Crystal  Symmetry  Method  Remark  Enthalpy of formation [eV per atom]
tetragonal Al2PtRh  P4/mmm  r2SCAN  -  -1.10
rhombohedral Ag4BaSb2  R-3m  HSE06  doubtful: it includes the strain energy of another functional's geometry  -0.43
tetragonal NiSc2Mg  P4/mmm  AM05  doubtful: it includes the strain energy of another functional's geometry  -0.25
trigonal Pt7Ru2  P-31m  r2SCAN  -  0.02